Simulation summary

r²SCAN+rVV10 run on Ga₂TeSe₄ (100) (I4/m, #87), outermost layer 2 Se, subsurface Ga₂Te finished: surface energy = 0.37 J m⁻²
DFT (r2SCAN) run on Sc₃NiAl₃Ge₂ (101̄0) (P6̄2m, #189), outermost layer Sc, subsurface Ge finished: surface energy = 1.25 J m⁻²
DFT (r2SCAN) run on Zr₂SbP (0001) (P6₃/mmc, #194), outermost layer a half layer of Sb, subsurface Zr finished: surface energy = 1.71 J m⁻²
r²SCAN+U run on BaY₂NiO₅ (010) (Immm, #71), outermost layer 2 O, subsurface BaY₂NiO finished: surface energy = 1.07 J m⁻²
DFT (r2SCAN) run on HfZr₃O₈ (112) (P1̄, #2), outermost layer 2 O, subsurface 2 O and 2 O finished: surface energy = 1.19 J m⁻²
DFT (r2SCAN) run on L12 Fe₃Ga (110), outermost layer a half layer of Fe, subsurface FeGa finished: surface energy = 2.28 J m⁻²
DFT (r2SCAN) run on NbPdSi (100) (Pnma, #62), outermost layer Nb, subsurface Pd finished: surface energy = 2.52 J m⁻²
DFT (r2SCAN) run on NbV₂B₄ (001) (Immm, #71), outermost layer V, subsurface B finished: surface energy = 3.64 J m⁻²
DFT (r2SCAN) run on Cu₇Ag (001) (Pmmm, #47), outermost layer a half layer of Ag, subsurface Cu finished: surface energy = 1.40 J m⁻²
DFT (r2SCAN) run on Ba2IrCuAl4 (Amm2), (010) surface, ending in Ba2IrCuAl4 over Ba2IrCuAl4 finished: surface energy = 1.16 J m⁻²
DFT (r2SCAN) run on YB₆ (111) (Pm3̄m, #221), outermost layer 3 B, subsurface Y finished: surface energy = 1.42 J m⁻²
DFT (r2SCAN) run on Y3Co (Pnma), (001) surface, ending in Co over Y finished: surface energy = 1.15 J m⁻²